## Se for Si in plane 4 (site 1, with 4 Si as neighbours) at a contact of amorphous Ti0.50Si0.50 on Si, wide sample 1
HSE06+SOC results
impurity segregation energy from the bulk: -1.66 eV
change in electron Schottky barrier height: -0.350 eV

## As for Si in the film (site 13, with 6 Ti and 2 Si as neighbours) at a contact of amorphous Ti0.50Si0.50 on Si, sample 6
r2SCAN (VASP, unrelaxed, k points: 2) results
impurity segregation energy from the bulk: -0.69 eV
change in electron Schottky barrier height: 0.001 eV